Computed values

Calculations on Th3P4-type Th3Sb4 with r2SCAN+rVV10 yield a rms displacement along one axis at 298 K (Th) of 0.079 Å and a rms displacement along one axis at 298 K (Sb) of 0.081 Å.

With r²SCAN, we obtain for Sr2BiVO6 in Cmc2_1 a rms displacement along one axis at 298 K (Sr) of 0.101 Å, a rms displacement along one axis at 298 K (Bi) of 0.088 Å, a rms displacement along one axis at 298 K (V) of 0.088 Å and a rms displacement along one axis at 298 K (O) of 0.115 Å.

With r2SCAN+rVV10, we obtain for AgInP2Se6 in P-31c a rms displacement along one axis at 298 K (Ag) of 0.217 Å, a rms displacement along one axis at 298 K (In) of 0.129 Å, a rms displacement along one axis at 298 K (P) of 0.107 Å and a rms displacement along one axis at 298 K (Se) of 0.127 Å.

With r²SCAN, we obtain for Ba2RhTaO6 in P63/mmc a rms displacement along one axis at 298 K (Ba) of 0.081 Å, a rms displacement along one axis at 298 K (Rh) of 0.052 Å, a rms displacement along one axis at 298 K (Ta) of 0.052 Å and a rms displacement along one axis at 298 K (O) of 0.082 Å.